Simulation summary

Calculations on the etch step *Ti + *NH2 + HF(g) → *Ti-F + NH3(g) (HF turning NH2 into NH3; once the site has reacted with 1 HF) on TiN(111), with a full layer of NH in the places of the next N (0.93 nm² surface cell) with r2SCAN+rVV10 (remark: not checked against measurements) yield an activation barrier (from the adsorbed state) of 0.28 eV, a transition-state energy (relative to the separated reactants) of -0.25 eV and a reverse barrier (from the adsorbed products) of 0.37 eV.
With RPBE//r2SCAN+rVV10, we obtain for the etch step (*Si)2SiCl2 + F2(g) → (*Si)SiCl2F + *SiF (F2 breaking the Si-Si back bond; once the site has reacted with 1 Cl2) on Si(111) covered by 1 ML Cl (one per top Si atom) (1.15 nm² surface cell) (remark: r2SCAN+rVV10 missed its lab check on barriers; a lower path may exist; a structure isn't fully relaxed; an adsorbed atom starts beneath the surface; includes the strain of a crowded layer) an activation barrier (from the adsorbed state) of 0.73 eV, a transition-state energy (relative to the separated reactants) of 0.81 eV and an overall barrier (largest rise from any state to a later one) of 0.81 eV.
Calculations on the reaction O-H* + HfCp2Me2 → O-Hf(C5H5)2Me* + CH4 (first ligand exchange) on low-cristobalite SiO2(101) with 4.9 single silanol groups per square nanometre (1.63 nm² surface cell) with r2SCAN+rVV10 (remark: this method missed its lab check on barriers) yield an activation barrier (from the adsorbed state) of 0.34 eV, a transition-state energy (relative to the separated reactants) of -0.40 eV, a reverse barrier (from the adsorbed products) of 2.35 eV and an overall barrier (largest rise from any state to a later one, desorption included) of 0.34 eV.
Calculations on the reaction O-H* + Ru(EtCp)2 → O-Ru(EtCp)* + EtCpH (Ru(EtCp)2 = bis(ethylcyclopentadienyl)ruthenium) on OH/4H-SiC(0001) (one OH on every first-layer Si) (0.98 nm² supercell) with ωB97M-V//r2SCAN+rVV10 (remark: r2SCAN+rVV10 missed its lab check on barriers; a higher saddle may lie on the way; crowded by its periodic images; on the hexagonally stacked one of this polytype's two terraces; the saddle covers only part of the step) yield an activation barrier (from the adsorbed state) of 2.98 eV and a transition-state energy (relative to the separated reactants) of 2.09 eV.
With r2SCAN+rVV10, we obtain for the reaction HfCp(OMe)3 → Hf(C5H5)(OMe)2* + OMe* (HfCp(OMe)3 = (cyclopentadienyl)trimethoxohafnium) on amorphous Ta2O5 with 4.7 OH per nm² (1.27 nm² cell) (remark: this method missed its lab check on barriers; crowded by its periodic images; includes a rearrangement of the surface; one patch of a glass that a learned potential made; the saddle may be that of another motion; the slab has a lower form) an activation barrier (from the adsorbed state) of 0.73 eV.
Calculations on the reaction O-H* + HfCl4 → O-HfCl3* + HCl on OH-terminated amorphous Al2O3 (7.2 OH nm⁻²) (1.11 nm² supercell) with ωB97M-V//r2SCAN+rVV10 (remark: r2SCAN+rVV10 missed its lab check on barriers; includes a surface proton's move; one patch of a glass that a learned potential made; other bonds change too; the saddle may be that of another motion; the slab has a lower form) yield an activation barrier (from the adsorbed state) of 0.92 eV.
Calculations on the etch step *Hf + *OH + HF(g) → *Hf-F + H2O(g) (HF turning OH into H2O) on hydroxylated monoclinic HfO2(-111) bearing 2.3 μ1-OH, 2.3 bridging OH and 2.3 H2O per nm² (1.31 nm² surface cell) with RPBE//r2SCAN+rVV10 (remark: not checked against measurements) yield an activation barrier (from the adsorbed state) of 0.24 eV, a transition-state energy (relative to the separated reactants) of -0.23 eV and a reverse barrier (from the adsorbed products) of 0.66 eV.
With HSE06-D3(BJ)//r2SCAN+rVV10, we obtain for the reaction BuNH2 → C4H11N* (in which the surface's N-Si bond parts; BuNH2 = butylamine) on a-Si3N4 with an areal density of 4.3 per nm² for NH2 and 4.3 per nm² for NH (1.16 nm² supercell) (remark: r2SCAN+rVV10 missed its lab check on barriers; its edge-sharing tetrahedra may be unusually reactive; one patch of a glass that a learned potential made; the slab has a lower form) an activation barrier (from the adsorbed state) of 1.02 eV and a transition-state energy (relative to the separated reactants) of 0.10 eV.
With optB88-vdW//r2SCAN+rVV10, we obtain for the reaction Si(nPr)(OMe)3 → C6H15O3Si* + H* (by C-H scission; Si(nPr)(OMe)3 = trimethoxy(propyl)silane) on pristine Pt(111) (1.07 nm² supercell) (remark: r2SCAN+rVV10 missed its lab check on barriers; its electronic state is in doubt) an activation barrier (from the adsorbed state) of 0.94 eV and a transition-state energy (relative to the separated reactants) of -0.33 eV.
With HSE06-D3(BJ)//r2SCAN+rVV10, we obtain for the reaction SiH3CH3(g) → SiH2CH3* + H* (dissociative adsorption) at neighbouring atoms of two dimers in one row (bare Ge and bare Ge) on clean Si(001)-(2×1) (2.36 nm² surface cell) (remark: r2SCAN+rVV10 missed its lab check on barriers; a state with two lone dangling bonds may have a lower, spin-polarized form) an activation barrier (from the adsorbed state) of 0.67 eV, a transition-state energy (relative to the separated reactants) of 0.06 eV, a reverse barrier of 1.75 eV and an overall barrier (largest rise from any state to a later one) of 0.67 eV.